Computed values

zincblende AlN with 33.3% Nd cation substitution, stress-free, one quasi-random Al32Nd16N48 cell; DFT (PBEsol) (remark: not checked against measurements); energy relative to the wurtzite phase: 64.1 meV per formula unit
amorphous Al2O3 with 7.2 F per nm², reaction Al(py)* + pyridine(g) → Al(py)2* (py = pyridine) at a top Al atom (originally bonded to 2 O and 2 F), 1.11 nm² cell; r2SCAN+rVV10 (remark: not checked against measurements; a state may be metastable; crowded by its periodic images; one patch of a glass that a learned potential made; the surface is metastable, as it has a lower form); reaction energy of the ligand's uptake: -0.77 eV
an interstitial H2 molecule in amorphous InGaZnO4 of low density (4.75 g/cm³), mean over sites beside voids; DD-PBE0 + transition-state theory with r2SCAN prefactors (remark: a learned potential made the glass; not checked against measurements); log10 of the lowest-barrier hop's rate per second (charge 0, from H2 to one H on metal and a hydroxyl, at 100 °C): 6.5; log10 of the lowest-barrier hop's rate per second (charge 0, from H2 to one H on metal and a hydroxyl, at 250 °C): 7.9; log10 of the lowest-barrier hop's rate per second (charge 0, from H2 to one H on metal and a hydroxyl, at 400 °C): 8.6
IrSi thermal ALD (Ir(CH2CHCH2)3 → Si3H8 pulse sequence) on IrSi(011) (Si-terminated, b < a < c), doses: 10 Pa for 2 s then 100 Pa for 10 s, with 5 s purges; a mean-field microkinetic model on optB88-vdW//rev-vdW-DF2 (worse than guessing on published processes) (remark: this model missed its lab check; growth from the precursor alone may be false; the model has no sink for the precursor's carbon, so any that stays limits growth; self-limited growth, off the film's composition, with solid SiC favoured); net Ir growth per cycle (200 °C): 1.4 atoms/nm²; net Si growth per cycle (200 °C): 2.4 atoms/nm²